First-principles data

## Ba2LaBiO6 (C2/m), O vacancy, site 4i at 0.27 0 0.19
DD-RSH-CAM results
remark: further charges may be stable
transition level (2+/0) above Ev: 2.74 eV
transition level (2+/0) below Ec: 1.90 eV

## Rb3PdH5 (P4/mbm), Rb(Pd)
r2SCAN with HSE06 band edges results
transition level (3+/+) above Ev: 1.35 eV
transition level (3+/+) below Ec: 2.45 eV
transition level (+/−) above Ev: 2.72 eV
transition level (+/−) below Ec: 1.08 eV

## 4H-SiC, O(C)-F(i)
HSE results
remark: at or just beyond a band edge in HSE06
acceptor level (0/−) above Ev: 3.14 eV
acceptor level (0/−) below Ec: 0.00 eV

## chalcopyrite ZnSiAs2 (I-42d), Li(Zn)
HSE results
acceptor level (0/−) above Ev: 0.03 eV
acceptor level (0/−) below Ec: 1.74 eV

## LaMg2NbN4 (Pmn2_1), V(Nb)
HSE results
remark: further charges may be stable
transition level (3+/+) above Ev: 1.28 eV
transition level (3+/+) below Ec: 2.22 eV
transition level (+/−) above Ev: 2.33 eV
transition level (+/−) below Ec: 1.17 eV
transition level (−/5−) above Ev: 2.60 eV
transition level (−/5−) below Ec: 0.90 eV

## Lu2SiO5 (P2_1/c), Si(i)
r2SCAN with HSE06 band edges results
acceptor level (0/−) above Ev: 4.86 eV
acceptor level (0/−) below Ec: 1.49 eV
double acceptor level (−/2−) above Ev: 4.88 eV
double acceptor level (−/2−) below Ec: 1.46 eV

## AlSiO3 (P-31m), Cl(O)
DD-RSH-CAM results
donor level (+/0) above Ev: 5.77 eV
donor level (+/0) below Ec: 3.00 eV
acceptor level (0/−) above Ev: 6.36 eV
acceptor level (0/−) below Ec: 2.41 eV

## monoclinic ZrO2 (P21/c), Ge on Zr's site next to N on O's site
HSE results
transition level (4+/3+) above Ev: 1.06 eV
transition level (4+/3+) below Ec: 4.15 eV
transition level (3+/+) above Ev: 2.11 eV
transition level (3+/+) below Ec: 3.10 eV
transition level (+/−) above Ev: 2.19 eV
transition level (+/−) below Ec: 3.02 eV

## MgO (Fm-3m), F on O's site next to a vacancy of O
PBE0 results
remark: at or just beyond a band edge in HSE06
donor level (+/0) above Ev: 6.97 eV
donor level (+/0) below Ec: 0.31 eV

## beta-NaFeO2-type CdGeN2, H(i)
DD-RSH-CAM results
donor level (+/0) above Ev: 2.51 eV
donor level (+/0) below Ec: 0.02 eV

## Cu2InGaTe2Se2 (C2), Mg(Cu), 2b position, fractional coordinates 0, 0.27, 0.5
HSE results
donor level (+/0) above Ev: 0.97 eV
donor level (+/0) below Ec: 0.00 eV

## Ge5Si11 (P1), N on Ge's site, site 1a at 0.0 0.87 0.37
HSE results
donor level (+/0) above Ev: 0.07 eV
donor level (+/0) below Ec: 1.01 eV
acceptor level (0/−) above Ev: 0.69 eV
acceptor level (0/−) below Ec: 0.39 eV

## Ba3ZnON2 (P4/mmm), Li(Zn)
r2SCAN with HSE06 band edges results
acceptor level (0/−) above Ev: 0.00 eV
acceptor level (0/−) below Ec: 1.29 eV

## PbUO4 (Pbcm), interstitial Pb
HSE results
transition level (4+/2+) above Ev: 0.76 eV
transition level (4+/2+) below Ec: 2.38 eV

## LiCa7Ge3H3 (Pnma), Co on Li's site
r2SCAN with HSE06 band edges results
remark: further charges may be stable
donor level (+/0) above Ev: 0.26 eV
donor level (+/0) below Ec: 0.98 eV
acceptor level (0/−) above Ev: 1.11 eV
acceptor level (0/−) below Ec: 0.13 eV

## Ca2(C2O4)Cl2·2H2O (C2/m), N(O), on the 8j site with fractional coordinates 0.11, 0.32, 0.99
HSE results
donor level (+/0) above Ev: 2.88 eV
donor level (+/0) below Ec: 2.37 eV
acceptor level (0/−) above Ev: 3.18 eV
acceptor level (0/−) below Ec: 2.07 eV